Simulation summary

Formula  Space group  System  Functional  Remark  Result
Sc₂GaAl₂N₅  I4̄m2, #119  -  PBEsol  -  heat of formation -1.29 eV per atom
AlCd  P6̄m2, #187  3 + 3 superlattice  HSE06  doubtful: differences from other cells or methods may come from unequal k-meshes, smearings or other settings  electronic density of states near the Fermi level (within about 0.4 eV) 0.306 states/eV per atom